Computed values

SevenNet-0 (machine-learned potential) gives orthorhombic Si15C (Amm2) a shear modulus (Hill average) of 42.04 GPa and a Young's modulus (Hill average) of 108.7 GPa.
rigid-ion Morse (force field) gives tetragonal BaCaSn2O6 (P4/mmm) a shear modulus (Hill average) of 89.57 GPa, a Young's modulus (Hill average) of 225.5 GPa, an elastic constant C11 of 283.0 GPa, an elastic constant C12 of 96.56 GPa, an elastic constant C13 of 89.28 GPa and an elastic constant C33 of 286.3 GPa.
rVV10 gives α-GeS a shear modulus (Hill average) of 18.93 GPa, a Young's modulus (Hill average) of 47.02 GPa and a Poisson's ratio (Hill average) of 0.242.
PET-OMat-S (machine-learned potential) gives MnFePd3Co3 (Amm2) a shear modulus (Hill average) of 63.38 GPa and a Young's modulus (Hill average) of 165.1 GPa.
MACE-MPA-0+D3(BJ) (machine-learned potential) gives monoclinic Mg4TiSnO8 (P2/m) a shear modulus (Hill average) of 90.19 GPa, a Young's modulus (Hill average) of 225.2 GPa, a Poisson's ratio (Hill average) of 0.249, a longitudinal speed of sound in a polycrystal of 7.920 km/s, a transverse speed of sound in a polycrystal of 4.580 km/s and an elastic Debye temperature of 684.6 K.
SevenNet-0 (machine-learned potential) gives trigonal Ba2TiNbTe6 (P-3m1) a shear modulus (Hill average) of 3.47 GPa, a Young's modulus (Hill average) of 10.03 GPa, an elastic constant C11 of 41.16 GPa, an elastic constant C12 of 32.66 GPa, an elastic constant C13 of 23.93 GPa and an elastic constant C33 of 34.85 GPa.
LDA gives WZ GaAs a shear modulus (Hill average) of 43.67 GPa, a Young's modulus (Hill average) of 109.9 GPa, an energy relative to the zinc blende structure of 12.18 meV/atom, a Poisson's ratio (Hill average) of 0.258 and a Vickers hardness (empirical estimate) of 6.594 GPa. Measurements on GaAs (F-43m) find a Young's modulus of 119 GPa (single crystal) and a microindentation hardness of 7.5 GPa. Measurements on GaAs (phase not stated) find a shear modulus of 46.6 GPa (isotropic average). Measurements on GaAs (sphalerite, F-43m) find a Poisson's ratio of 0.29.
MACE-MPA-0 (machine-learned potential) predicts that perovskite TlMnF3 (keeping the KMnF3 lattice) has a shear modulus (Hill average) of 28.88 GPa, a Young's modulus (Hill average) of 76.11 GPa, an elastic constant C11 of 111.8 GPa, an elastic constant C12 of 48.39 GPa, an elastic constant C44 of 27.12 GPa and a Poisson's ratio (Hill average) of 0.318.
MACE-MPA-0 (machine-learned potential) predicts that trigonal SrAl2HfO6 (P-3m1) has a shear modulus (Hill average) of 59.02 GPa, a Young's modulus (Hill average) of 156.5 GPa, an elastic constant C11 of 182.4 GPa, an elastic constant C12 of 109.1 GPa, an elastic constant C13 of 128.4 GPa and an elastic constant C33 of 302.1 GPa.
MACE-MPA-0 (machine-learned potential) predicts that Be5ZnO6 (Cm) has a shear modulus (Hill average) of 96.88 GPa and a Young's modulus (Hill average) of 245.3 GPa.
GFN1-xTB (tight binding) predicts that Sn13Si3 (P3m1) has a shear modulus (Hill average) of 18.56 GPa, a Young's modulus (Hill average) of 50.72 GPa, an elastic constant C11 of 86.89 GPa, an elastic constant C12 of 51.15 GPa, an elastic constant C13 of 47.54 GPa and an elastic constant C33 of 104.3 GPa.
SevenNet-l3i5 (machine-learned potential) gives L12 Pt3Pb (Pm-3m) (keeping the Pt3Sn lattice) a shear modulus (Hill average) of 54.39 GPa, a Young's modulus (Hill average) of 151.5 GPa, an elastic constant C11 of 295.8 GPa, an elastic constant C12 of 205.4 GPa, an elastic constant C44 of 61.56 GPa and a Poisson's ratio (Hill average) of 0.393.